Computed values

Pt₂Cu₃Au₃ [P2/m, No. 10], P2/m ordering, 53% unlike pairs | PBEsol | theoretical band gap: 0.00 eV